First-principles data

Crystal	Case	Method	Remark	Result
α-quartz SiO$_2$(0001) with a geminal silanol density of 9.7 × 10^14 OH/cm²	etch step (*O)SiF3 + HCl(g) → *OH + SiClF3(g) (HCl breaking the last Si-O back bond; once the site has reacted with 1 HF), 1.44 nm² cell	r2SCAN+rVV10	not checked against measurements	adsorption energy E$_{ads}$ prior to reaction, with negative values for exothermic adsorption -0.30 eV; energy change of reaction, separated reactants to products after desorption 0.34 eV; reaction energy from the separated reactants to the adsorbed products, before desorption -0.13 eV; reaction energy of the product desorption step 0.47 eV
slab of Si(111) whose top-layer atoms are each capped with one H	etch step (*Si)SiH2(OH) + HCl(g) → *SiH + SiH2Cl(OH)(g) (HCl breaking the last Si-Si back bond), 1.15 nm² cell	HSE06-D3(BJ)//r2SCAN+rVV10 with a CCSD(T) cluster correction	not checked against measurements	adsorption energy ΔE$_{ads}$ of the unreacted species (more negative = more strongly bound) -0.29 eV; ΣE(isolated products) − ΣE(isolated reactants) -0.74 eV; reaction energy from separated reactants to adsorbed products -1.01 eV; energy required to desorb the volatile reaction product 0.27 eV